Simulation summary

PdMn$_{2}$Sc$_{3}$Ge$_{3}$ (Amm2), (010) face, 16.9 Å slab
functional: r²SCAN
remark: not the ground state
mean density of states in a window of roughly ±0.2 eV centred on E$_{F}$: 0.425 states/eV per atom
near-E$_{F}$ spin polarization: 21.23 %
maximum local spin moment: 4.110 μ_B

V$_{4}$MoSSe$_{9}$ (R3m), neutral vanadium vacancy (site 4 of 4), 45 atoms per supercell
functional: HSE06+D3(BJ)
cell spin magnetic moment: 7 μ_B
maximum local spin moment: 1.342 μ_B

NbTl$_{2}$CsTe$_{4}$ (I$\bar{4}$2m), (001) face, 9.0 Å slab
functional: LDA
remark: doubtful: it includes the strain energy of another functional's geometry
surface energy: 0.15 J/m²

AuIrTi (C2/m), (100) face, 17.4 Å slab
functional: GAM
mean density of states in a window of roughly ±0.2 eV centred on E$_{F}$: 0.870 states/eV per atom

InAgMgSe$_{3}$ (Cm), (010) face, 4.2 Å slab
functional: HSE06
calculated electronic band gap: 2.74 eV

CoIrCaSi$_{2}$ (I$\bar{4}$m2)
functional: PBEsol+SOC
mean density of states in a window of roughly ±0.2 eV centred on E$_{F}$: 0.348 states/eV per atom

Ga$_{2}$PtZr (Pnma), (001) face, 14.8 Å slab
functional: r2SCAN+SOC
electron work function: 4.04 eV

Sc2ZrN3 (P-3m1), (10-10) surface, 5.5 Å film
functional: optB88-vdW
mean density of states in a window of roughly ±0.2 eV centred on E$_{F}$: 0.251 states/eV per atom

Al$_{3}$PAs$_{2}$ (Imm2), (010) face, 17.9 Å slab
functional: PBE0@PBE
calculated lowest direct band-gap energy E$_{dir}$: 2.854 eV

Sn$_{3}$TiS$_{6}$Se$_{2}$ (R$\bar{3}$m)
functional: r²SCAN
onset of the high-absorption region (α ≥ 10/μm): 1.431 eV
reflectivity at 589 nm: 29.10 %
589 nm refractive index: 3.100
k (589 nm): 0.825
193 nm refractive index: 2.108
k (193 nm): 2.183

ZnTiN2 (Pna21), In substituting for Ti, 1 in 8
functional: PBEsol
remark: doubtful: the moment doesn't fit the electron count, so bands are partly filled on this k-mesh
cell spin magnetic moment: 0.677 μ_B
maximum local spin moment: 0.065 μ_B

Au$_{2}$SrBa$_{4}$O$_{8}$ (I4/mmm)
functional: HSE06
mean atomic volume: 17.0 Å³ per atom

ZnAl2O4 spinel (Fd-3m), Se substituting for Zn, 25% Se
functional: HSE06
calculated largest gap near E$_{F}$: 3.320 eV
calculated HOMO-LUMO gap: 3.320 eV

Sn$_{2}$Sc$_{6}$O (Fm$\bar{3}$m), (111) face, 20.5 Å slab
functional: MS-PBEl
mean density of states in a window of roughly ±0.2 eV centred on E$_{F}$: 1.208 states/eV per atom

Al$_{2}$SSe$_{2}$ (Imm2), neutral sulfur vacancy, 45-atom supercell, referenced to the pure elements
functional: r²SCAN
formation energy: 2.76 eV

CrNb$_{2}$Ta$_{3}$C$_{6}$ (P3m1), neutral antisite chromium on the tantalum sublattice (site 2 of 3), 48 atoms per supercell
functional: PBEsol
mean density of states in a window of roughly ±0.4 eV centred on E$_{F}$: 0.424 states/eV per atom
near-E$_{F}$ spin polarization: 14.05 %
cell spin magnetic moment: 5.45 μ_B
maximum local spin moment: 1.210 μ_B

PtCo$_{2}$Si$_{2}$, (100) film, roughly 13 angstroms thick, using the ordered phase's crystallographic axes, outermost cobalt atoms replaced by nickel
functional: HISS
calculated electronic band gap: 0.00 eV

ordered Ba$_{0.5}$Ca$_{0.5}$As (P$\bar{6}$2m)
functional: PET-OMat-S (machine-learned potential)
polycrystalline shear modulus in the Voigt-Reuss-Hill approximation: 18.45 GPa
Young's modulus E in the Hill approximation: 47.58 GPa
elastic stiffness coefficient c$_{11}$: 59.13 GPa
elastic stiffness coefficient c$_{12}$: 23.55 GPa
elastic stiffness coefficient c$_{13}$: 26.40 GPa
elastic stiffness coefficient c$_{33}$: 70.06 GPa

ordered CaGe$_{0.5}$Si$_{0.5}$N$_{2}$ (I$\bar{4}$), bismuth-for-silicon substitution, 1 out of 4
functional: r²SCAN
remark: doubtful
substitution energy: 6.98 eV

chalcopyrite cadmium germanium phosphide (I$\bar{4}$2d), palladium-for-germanium substitution, 25% Pd doping
functional: HSE06
calculated largest gap near E$_{F}$: 0.268 eV
calculated HOMO-LUMO gap: 0.000 eV
measured: undoped CdGeP2 (chalcopyrite, I-42d): band gap 1.72 eV (298 K, direct)

Pd$_{3}$MoHf$_{4}$ (P4/mmm)
functional: SOGGA
remark: doubtful: it includes the strain energy of another functional's geometry
formation energy per atom: -0.51 eV/atom

SnCrO$_{2}$ (R$\bar{3}$m), neutral tin vacancy, 28 atoms per supercell
functional: HSE06
mean density of states in a window of roughly ±0.4 eV centred on E$_{F}$: 0.080 states/eV per atom
near-E$_{F}$ spin polarization: 4.72 %
cell spin magnetic moment: 20.9 μ_B
maximum local spin moment: 2.668 μ_B

NbZr$_{5}$HfN$_{7}$ (R3m), neutral zirconium vacancy (site 5 of 5), 42 atoms per supercell
functional: HSE06
mean density of states in a window of roughly ±0.4 eV centred on E$_{F}$: 0.275 states/eV per atom

Mg2Rh6C (Fm-3m), P substituting for C, 1 in 4
functional: r2SCAN-L
remark: doubtful: it includes the strain energy of another functional's geometry
substitution energy: -0.97 eV